First-principles data

[r2SCAN+SOC] V4CN (space group P-3m1, no. 164), using the Ta4CN cell parameters: N(E) within ~0.2 eV of E_F = 0.784 states/eV per atom
[hybrid DFT (HSE06)] NiBa2SbO6 (space group Fm-3m, no. 225): N(E) within ~0.2 eV of E_F = 0.133 states/eV per atom
[PBEsol+SOC] NbW4Ta (space group Cmm2, no. 35): theoretical energy gap = 0.00 eV
[DFT (PBEsol)] La3AsPSe (space group C2/c, no. 15): theoretical energy gap = 0.00 eV